Calculated properties

bare Ru(0001) surface, surface Ru atom (bonded to 9 Ru, and to N of the adsorbate; 0.1 Å above the adsorbate-free surface's top heavy atom; one of 3 alike) beside intact adsorbed NO, coverage 0.99 × 10¹⁴ cm⁻² | r2SCAN on r2SCAN+rVV10 geometries | Bader charge on Ru in the ground state: 0.15 e | Q_Bader of Ru (final state, incl. core-hole charge): -0.15 e
pristine RuAl(110), surface Ru atom (bonded to 6 Al and 4 Ru, and to O and Ru of the adsorbate; 0.1 Å below the adsorbate-free surface's top heavy atom; one of 2 alike) beside reacted RuO4 (split into O2Ru (on Al and Ru) and 2 × O (on Al and Ru)), coverage 1.00 × 10¹⁴ cm⁻² | r2SCAN on r2SCAN+rVV10 geometries (remark: other products may be lower) | Bader charge on Ru in the ground state: -1.37 e | Q_Bader of Ru (final state, incl. core-hole charge): -1.35 e | full span of initial-state Ru 3d5/2 XPS shifts within the set of like atoms (highest − lowest): 0.18 eV